DFT results

Formula	System	Functional	Remark	Isotropic HFC a_iso for cobalt-59 [MHz]	b(⁵⁹Co) (defined by A∥ = a + 2b) [MHz]
Si	B–Co complex (B_{Si}–Co_{i}), charge 0, spin 1, about C3v symmetry, nucleus: Co with 1 B at 2.17 Å and 9 Si at 2.44 to 2.79 Å, part of the defect and with the most spin	PBEsol on HSE06 geometries	transition-metal guests' couplings missed their lab check; the orbital term is left out, and may be large	-93.9	8.30
GaN	Co atom occupying a Ga lattice site (Co_{Ga}), charge -1, spin 3/2, about C3v symmetry, nucleus: Co with 4 N at 2.02 to 2.03 Å, part of the defect and with the most spin	DD-PBE0 on HSE06 geometries	transition-metal guests' couplings missed their lab check; the orbital term is left out, and may be large	-114	-2.23
m-HfO2	Co atom occupying a Hf lattice site (Co_{Hf}), charge 0, spin 5/2, about C1 symmetry, nucleus: Co with 6 O at 1.85 to 2.14 Å, part of the defect and with the most spin	r²SCAN on HSE06 geometries	transition-metal guests' couplings missed their lab check; a lower, rearranged state exists; the orbital term is left out, and may be large; in a test radical the isotropic part was over 25% off the all-electron value	-116	27.8
4H-SiC	Co interstitial (Co_{i}), 4H polytype, charge 0, spin 1/2, about Cs symmetry, nucleus: Co with 4 C at 1.94 to 2.03 Å and 6 Si at 2.20 to 2.32 Å, part of the defect and with the most spin	DFT-HSE06	transition-metal guests' couplings missed their lab check; this charge is never the stable one; the orbital term is left out, and may be large	-125	-123